DFT results

With r²SCAN on HSE06 geometries, we obtain for a Ru dopant on a Zr site (Ru(Zr)) in m-zirconium dioxide (charge +1, spin 3/2, about C1 symmetry, nucleus: O with 1 Ru at 2.04 Å and 3 Zr at 2.19 to 2.34 Å, 2.04 Å from the atom with the most spin) a C_Q(¹⁷O) of -3.31 MHz and an atomic spin population (Voronoi partitioning) of 0.089 electrons.
With HSE06 on r²SCAN geometries, we obtain for an O atom (bonded to 1 In, 1 Ga and 2 Zn; 3.15 Å from the defect) at interstitial H (charge -1; as H on metal; nearest metals Zn at 1.7 Å, Zn at 1.8 Å, Zn at 1.9 Å, Zn at 2.4 Å and Ga at 3.1 Å) in amorphous In-Ga-Zn oxide (In:Ga:Zn = 1:3:6) (remark: such values missed their lab check; a learned potential made the glass; usually not the lowest form at this charge; includes a lasting rearrangement of the glass) a nuclear quadrupole coupling constant C_Q of ¹⁷O of -2.47 MHz.
Calculations on Nb on Mg's site in MgO (space group Fm-3m) (charge +1, spin 1, about D4h symmetry, nucleus: Nb with 6 O at 2.11 to 2.18 Å, part of the defect and with the most spin) with r²SCAN on HSE06 geometries (remark: transition-metal guests' couplings missed their lab check; the orbital term is left out, and may be large; in a test radical the isotropic part was over 25% off the all-electron value) yield an anisotropic hyperfine constant b of ⁹³Nb (A∥ = a + 2b) of 44.5 MHz.
Calculations on the band of the antisymmetric Al-O stretch of O bonded to two Al and Hf (mixed with the skeletal bend at Hf bonded to Cl and three O; 3 modes per cell) at the reacting site after the step O-H* + (O)2HfCl2* → (O)3HfCl* + HCl (earlier: HfCl4 binds at O-H and loses Cl as HCl, then the grafted group loses Cl as HCl to another O-H) on hydroxylated α-Al2O3(0001), with 15.3 bridging OH per nm² (1.4 nm² cell) with rev-vdW-DF2 (remark: not checked against measurements; the product may have lower forms; less sure, as it couples to atoms that were held) yield an absolute IR intensity A per cell (E-field perpendicular to the surface) of 8.6 km/mol.
Calculations on a Zn atom (bonded to 4 O; 3.99 Å from the defect) at an O vacancy (charge 0; the missing O was bonded to 4 Zn; nearest metals Zn at 1.6 Å, Zn at 1.7 Å, Zn at 1.8 Å, Zn at 2.0 Å and Zn at 3.4 Å) in amorphous In-Zn oxide (In:Zn = 1:5) with r2SCAN (remark: not checked against measurements; a learned potential made the glass; with the core hole its sign may differ) yield an initial-state ΔBE(Zn 1s) vs. the Zn mean in the defect-free film of -0.17 eV and an initial-state chemical shift of the Zn 1s XPS binding energy from the same atom's defect-free value of -0.23 eV.
Calculations on a regular Si-N bond near the nitrided SiO2/4H-SiC interface on the polar faces (0.3 Å into the amorphous SiO2 from interface 1, the Si face, (0001), of 4H-SiC against nitrided SiO2, total charge 0, reaction: Si-N + NH3 → Si-NH2 + H-N) with HSE06 (remark: one path at one site in one model; not checked against measurements) yield a reaction energy ΔE_r (E_FS − E_IS) of 2.27 eV.
With HISS, we obtain for a Ge3≡Ge• dangling bond near the Al2O3/Ge(001) interface (0.6 Å into the Ge from interface 2, the lower (001) face of Ge against Al2O3, total charge -1, reaction: Ge-H + H in a bond of the channel → bare Ge + H2) (remark: one path at one site in one model; the bonds that change differ from those named; the products have a lower arrangement; not checked against measurements) an energy of the final state relative to the neutral dangling bond alone, H2 in the gas and an electron at the conduction edge of Ge of -0.10 eV.
With PBEsol ΔSCF on r²SCAN+rVV10 geometries, we obtain for a surface Ge atom (bonded to 3 Ge, and to Si of the adsorbate; 0.1 Å above the adsorbate-free surface's top heavy atom) beside the adsorbed product of the step Ge-H* + SiMe3(NMe2) → Ge-SiMe3* + HNMe2 on Ge(111):H with a single H on every topmost Ge atom (surface concentration Γ = 0.80 nm⁻²) (remark: its lab check passed, but had no case like this; a 3p hole stands in for the 3d one; the product may have lower forms) a Ge 3d5/2 core ionization energy (relative to the vacuum level of the surface with no adsorbate, calibrated using one experimental peak) of 33.73 eV and a Ge 3d5/2 binding energy shift relative to the substrate peak of -0.09 eV.
With r²SCAN+rVV10, we obtain for a Si atom (in CH4Si; bonded to H and C, and to 2 O of the surface) of the adsorbed product of the step O-H* + O-SiH2Me* → (O)2SiHMe* + H2 (earlier: SiH3Me binds at O-H and loses H as H2) on amorphous SiO2 with 4.1 OH groups/nm² (surface concentration Γ = 0.69 nm⁻²) (remark: one small patch, and a learned potential made the glass; the surface is metastable, as it has a lower form; the product may have lower forms) a bonded Si–H distance of 1.48 Å, a bonded Si–C distance of 1.84 Å, a d_min(Si_ads–O_surf) of 1.64 Å, a length of the longest bond from silicon to surface oxygen of 1.66 Å and a perpendicular height above the outermost heavy atom of the adsorbate-free substrate of 0.2 Å.
Calculations on the reaction HI(g) → I(surface) + 1/2 H2(g) on rearranged form of bare C54-TiSi2(001), after adsorbing 3.8 I per nm² (1.57 nm² cell) with rev-vdW-DF2//r²SCAN+rVV10 (remark: not checked against measurements; a rebuilt layer, which a real surface needn't reach; r2SCAN+rVV10's magnetism here may be an artefact) yield an average reaction energy from zero to this coverage of -1.97 eV.
With r2SCAN, we obtain for Ti substituting for W at the coincidence interface of tetragonal WSi2(110) with Ti-terminated TiN(111) (areal solute density 1/0.71 nm⁻², commensurate 4:9 surface cells, θ = 0.2°, ε(TiN) = 1.2%, 0.4%) (remark: not checked against measurements; an idealized interface, with no sites tried inside the TiN; the conductor would break within itself first) an E_FS^seg, bulk WSi2 substitutional site to WSi2 fracture surface (negative if bound) of -0.67 eV.
With ωB97M-V/C-PCM//B3LYP-D4, we obtain for the reaction of HCl with GaCl2(H2O)–NHGa(OH)2(H2O) (model compound for GaN) that cleaves the Ga–N linkage in aqueous solution (explicit solvation by 3 extra waters, 1 molar etchant in preassociated form, bond from metal to entering group formed first) (remark: this method missed its lab check; the change with temperature is unreliable; the metal has fewer neighbors than in many solids, so may react far more easily than its film; the metal may hold too few waters; ωB97M-V's barriers on metals are below measured ones; forms with a further bridge, which can be much lower, were left out) a log₁₀(k_TST/s⁻¹) per bond (80 °C, [preassociated etchant] = 1 M) of 3.7.
With r²SCAN+rVV10, we obtain for Sc-P co-doped m-Hf0.5Zr0.5O2 (P21/c), 6.25 cat% Sc and 6.25 cat% P (cell and ions relaxed to zero stress, single Hf14Zr14Sc2P2O64 SQS cell) a monoclinic angle β of 99.0 ° and a cell volume per cation of 34.90 Å^3.
With r2SCAN, we obtain for an In atom (bonded to 6 O; 3.57 Å from the defect) at an O vacancy holding two H (charge 0; as two H on metals; the missing O was bonded to 2 In and 2 Ga; nearest metals Ga at 1.8 Å, In at 2.3 Å, Ga at 2.5 Å, In at 2.6 Å and Ga at 3.5 Å) in amorphous ternary oxide containing indium and gallium in a mole ratio of 3 to 1 (remark: such values missed their lab check, which had only other elements; a learned potential made the glass) a ¹¹⁵In quadrupolar coupling constant C_Q of 192 MHz and a quadrupole asymmetry parameter η of 0.74.
With HSE06 + transition-state theory with r²SCAN prefactors, we obtain for oxygen vacancy in amorphous mixed Ga–Zn oxide, metal ratio Ga:Zn = 1:5 (150-atom supercell, sample 1) (remark: a learned potential made the glass; not checked against measurements) a log₁₀(D / cm² s⁻¹) in charge state +2 at 100 °C of -20.9, a log₁₀(D / cm² s⁻¹) in charge state +2 at 200 °C of -16.7, a log₁₀(D / cm² s⁻¹) in charge state +2 at 300 °C of -14.1 and a log₁₀(D / cm² s⁻¹) in charge state +2 at 400 °C of -12.2.
Calculations on tetragonal (P4mm) PbZr0.5Ti0.5O3(001) sandwiched between short-circuited Ni(001) electrodes (17 metal-cation planes, (Zr,Ti)O2-ended, ordered alloy, fcc Ni coherently strained to the film, abrupt and single-domain) with PBEsol on r²SCAN+rVV10 geometries (remark: the same calculation in HSE06 missed its lab check; carriers spilled into the film in r2SCAN+rVV10, so barriers and fields reflect a pinned band edge, not the interface) yield a Schottky barrier for electrons Φ_Bn (P away from the contact) of 1.24 eV, an electron injection barrier at the electrode to which the polarization points of -0.19 eV, a hole SBH at the interface on the tail side of the polarization vector of 1.18 eV and a hole injection barrier at the electrode to which the polarization points of 2.61 eV.
Calculations on an O atom (bonded to 1 In, 1 Ga and 2 Zn; to 1 Ga and 2 Zn without the defect; 3.65 Å from the defect) at an O vacancy (charge +2; the missing O was bonded to 2 In and 2 Zn; nearest metals Zn at 1.8 Å, In at 2.3 Å, In at 2.3 Å, Zn at 2.8 Å and Ga at 3.3 Å) in amorphous mixed oxide of indium, gallium and zinc in the atomic proportions 1:1:2 with HSE06 on r²SCAN geometries (remark: such values missed their lab check; a learned potential made the glass) yield a nuclear quadrupole coupling constant C_Q of ¹⁷O of -1.60 MHz.
With r²SCAN+rVV10, we obtain for Ru substituting for Si at the coincidence interface of C54 TiSi2(001) with two sheets of graphene (one solute atom per 0.59 nm², matched at 1:4 surface cells, rotated by 0.1°, graphene strained by -2.8% and -3.4%, with a the shortest axis and c the longest) (remark: not checked against measurements; an idealized interface, with no sites tried inside the graphene; may depend strongly on the coverage; the fracture surfaces are metastable) an E_FS^seg, bulk TiSi2 substitutional site to TiSi2 fracture surface (negative if bound) of -2.73 eV.
With harmonic transition-state theory on RPBE//rev-vdW-DF2, we obtain for the reaction Sc(acac)3* → Sc(CH3C(O)CHC(CH2)O)(acac)2* + H* on Al/Sc-terminated Al3Sc(111) precovered with 4.9 CH3 per nm² (2.03 nm² cell, acac: acetylacetonate) (remark: any barrier to entering the layer is left out; may be too fast, as any rise to the separated fragments isn't counted) a decadic logarithm of the reactive sticking coefficient at 300 °C in the absence of blocking by the layer of -43.7.
Calculations on a free-standing 0.65 nm diameter [0001] nanowire of Ta2N (space group P-3m1) (12 atoms per repeat, as Ta8N4, 300 K, current along the wire, by projection on atomic spheres) with r2SCAN (remark: magnetic here, unlike the bulk, perhaps spuriously; another spin state competes; very sensitive to the Fermi level) yield a ballistic conductance projected onto the under-coordinated atoms, normalised to the total of 78.0 %.
Calculations on a Mo dopant on a Ti site (Mo(Ti)) in antiferrodistortive STO (M_tot = 2 μ_B at q = 0, M_tot = 3 μ_B at q = -1) with HISS (remark: the carrier changes its orbital on the way; depends on the cell's size; may include a distortion of the host itself; from an extrapolated curve; such barriers missed their lab check, and real ones can be far lower) yield a classical h⁺ capture barrier (CCD curve crossing, q_initial = -1) of 1.72 eV.
With RPBE on rescaled r²SCAN geometries, we obtain for P(i) migration in TiAlN2 (space group I41/amd, No. 141) (at the energy minimum P displaces one N atom and sits on its lattice site) (remark: not checked against measurements; the small cell strains the interstitial, raising its energy; the small cell strains the saddle, raising its energy) an energy barrier to diffusion parallel to the (001) plane uncorrected for zero-point vibrations of 1.87 eV and an energy barrier to diffusion parallel to the (001) plane with zero-point vibrational energy from r2SCAN of 1.85 eV.
Calculations on Ba on Y's site in YAl3N4 (space group Cm) (an ordered alloy) with DD-RSH-CAM (remark: this method missed its lab check on levels) yield a zero-phonon line for electron capture in charge state 0 of 2.35 eV, a relaxation energy for electron capture in charge state 0 of 0.81 eV, an average vibrational quantum for electron capture by a centre of charge 0 of 62 meV, a S (Huang–Rhys, lower bound) for e⁻ capture at q = 0 of 13.1, a classical electron capture barrier ΔE_b (initial charge 0) of 0.74 eV and a peak photon energy emitted if electron capture by the 0 charge state is radiative of 1.54 eV.
With optB86b-vdW on r²SCAN geometries, we obtain for Na(i) migration in dinickel silicide (Ni2Si) (space group Pnma, No. 62) (cell setting with b < a < c) (remark: not checked against measurements; the whole cell distorts, so it may depend on the cell's size) a migration barrier E_m (∥ [010]) of 1.26 eV, an activation energy for migration in three dimensions of 1.71 eV and a dissolution energy of Na at the rate-limiting saddle point (reference: bulk sodium) of 6.30 eV.
Calculations on the reaction Nb-O + H2S → Nb-SH + H-O of one molecule with one Nb-O bond in amorphous Nb2O5 network (at the saddle point, site: 1.83 Å Nb–O bond selected for low product energy, Nb coordinated by 5 O, leaving O by 2 Nb, angle to the bond 109°) with r²SCAN+rVV10 (remark: a learned potential made the glass; the attacked bond doesn't fully break) yield a net atomic charge on the attacked Nb (Bader) of 2.73 e, a QTAIM charge of the leaving O atom of -1.16 e, a net atomic charge of the molecule's S from Bader analysis of -0.31 e and a Bader effective charge of the H atom that undergoes transfer of 0.37 e.
Calculations on an O atom (bonded to 3 Ga and 1 Zn; 3.25 Å from the defect) at an O vacancy holding two H (charge +2; as one H on metal and a hydroxyl; the missing O was bonded to 3 Ga; nearest metals Ga at 1.9 Å, Ga at 2.0 Å, Ga at 2.1 Å, Zn at 3.0 Å and Ga at 3.1 Å) in amorphous ternary oxide containing gallium and zinc in a mole ratio of 5 to 1 with r2SCAN (remark: not checked against measurements; a learned potential made the glass; without the cell's charged background, about 0.2 eV higher per unit of positive charge; with the core hole its sign may differ) yield an initial-state ΔBE(O 1s) vs. the O mean in the defect-free film of -0.06 eV and an initial-state chemical shift of the O 1s XPS binding energy from the same atom's defect-free value of 0.10 eV.
With RPBE//rev-vdW-DF2, we obtain for the reaction MoH2(EtCp)2* → MoH2(EtCp)* + (EtCp)* on Mo(110) precovered with 9.1 H per nm² (1.75 nm² cell) (remark: only an estimate, as no saddle converged) a TS energy vs. gas-phase reactant of -1.25 eV and a transition-state energy relative to that on the clean surface, both referenced to the gas phase of 0.51 eV.
With rev-vdW-DF2, we obtain for the reaction NiCp2* → Ni(cyclo[CCHCHCHCH])(Cp)* + H* on Ni/Si-terminated NiSi(111) precovered with 5.2 CH3 per nm² (1.54 nm² cell) (remark: the barrier may be too high, as the path starts above the reactants' lowest state; the layer rearranges into a higher form than its reference, and a lower one may exist) a breaking C-H bond distance at the TS of 1.50 Å, an abs(ν_imag) at the TS, rigid slab of 865 cm-1, a net adsorbate charge at the transition state from Bader analysis of -1.28 e and a zero-point energy correction to the forward activation energy of -0.19 eV.
Calculations on an In atom (bonded to 5 O; to 6 O without the defect; 2.43 Å from the defect) at interstitial H (charge +1; as a hydroxyl; nearest metals In at 2.4 Å, In at 2.4 Å, Ga at 2.4 Å, Zn at 2.6 Å and Zn at 3.2 Å) in amorphous mixed oxide of indium, gallium and zinc in the atomic proportions 3:1:2 with r2SCAN (remark: not checked against measurements; a learned potential made the glass; without the cell's charged background, about 0.2 eV higher per unit of positive charge; with the core hole its sign may differ) yield an initial-state ΔBE(In 1s) vs. the In mean in the defect-free film of -0.12 eV and an initial-state chemical shift of the In 1s XPS binding energy from the same atom's defect-free value of 0.31 eV.
With ωB97M-V/C-PCM//B3LYP-D4, we obtain for Si-Si back-bond oxidation of edge Si(OH)2-Si on an H-saturated Si10 cluster mimicking a (100) silicon face, by H2O2 and HCl in water (extra explicit H2O: 3, etchant: 1 M and preassociated, oxidation: multistep) (remark: this method missed its lab check) a Gibbs free energy barrier at 25 °C (largest rise from the reactants or any preceding minimum) of 95.7 kJ mol⁻¹ and a log₁₀(k_TST/s⁻¹) per bond (25 °C, [preassociated etchant] = 1 M) of -4.0.
With RPBE on r²SCAN geometries, we obtain for one impact of a neutral 50 eV Ar atom on F-terminated Si(100)-(2×1) (one F per dimer atom) (impinging along the normal, aimed 0.1 Å from the highest Si, with the line 0.59 Å from an F atom 1.5 Å over the top and 0.10 Å from an Si atom in the top level, surface at 0 K, at maximum projectile force) (remark: not checked against measurements; one trajectory, not a mean) a P.E. w.r.t. the resting slab and a non-interacting projectile of 16.04 eV.
Calculations on the Si dangling bond backed by Si_2O, with added NH2, in the interface region of Al2O3 on a Si(001) substrate (in the silicon layer, 0.6 Å away from interface 2 with Al2O3, bottom (001) face) with HISS (remark: one site in one model; shallow levels aren't counted; a lower structure may be missing; the passivant also bonds to other atoms) yield a most stable charge state over the full Si bandgap of 0.00 e.